Calculated properties

CsHS₄ (space group #1) by r2SCAN+rVV10 => bulk modulus K 13 GPa
CrNbMo2O10 (space group P21/m) by r2SCAN+U => bulk modulus K 93 GPa
AlAuFe₈ (space group #51) by r2SCAN => volume per atom 12.5 Å³ per atom
W3ZnC2N2 (space group P63/mmc) by r2SCAN => net magnetization 0.00 μB per atom
Mg₂Ni₂O₉Ta₂ (space group #165) by r2SCAN+U => highest magnetic moment on any atom 1.69 μB, net magnetization 0.00 T, energy of the lowest non-ferromagnetic order relative to the ferromagnetic state -1 meV per magnetic atom
GdLaO₅Si (space group #14) by HSE06 => calculated direct gap E_g^dir 6.40 eV
Ge₂La₆RuS₁₄ (space group #143) by r2SCANh => calculated direct gap E_g^dir 2.17 eV, calculated E_g^SOC 2.13 eV, theoretical density 4.71 g/cm³, decomposition energy ΔE_d (compound minus competing phases) -4 meV per atom
PtRhSb (space group #62) by r2SCAN => net magnetization 0.00 μB per atom
CsI₅Zr₂ (space group #2) by r2SCAN+rVV10 => E_f -1.19 eV atom⁻¹
Na5SiP3 (space group P21/c) by r2SCAN => theoretical density 2.09 g/cm³, decomposition energy ΔE_d (compound minus competing phases) -48 meV per atom, cohesive energy per atom 2.79 eV atom⁻¹
Ag4Cd8In4TeSe15 (space group Pm) by HSEsol => E_f -0.61 eV atom⁻¹
MgNb₂Ta (space group #67) by r2SCAN => volume per atom 18.7 Å³ per atom
LaLi₆Sb₃ (space group #166) by r2SCAN => rigidity modulus 31 GPa, modulus of elasticity 73 GPa
Al₃Mo₇N₁₂ (space group #149) by r2SCAN => net magnetization 0.00 μB per atom
Cd₂NiTi₄ (space group #139) by r2SCAN => E_f -0.16 eV atom⁻¹
CuNi₃ (space group #139), (112)-oriented surface by r2SCAN => ΔE_O* (r2SCAN) -0.05 eV